Simulation summary

## (001) Zn₂As₃I surface (C2/c, monoclinic), 11.6 Å film
PBE results
surface energy: 0.64 J/m2

## thortveitite (scandium disilicate), (110) face, 15.2 Å film
PET-OMat-S+D3(BJ) (machine-learned potential) results
surface energy: 1.11 J/m2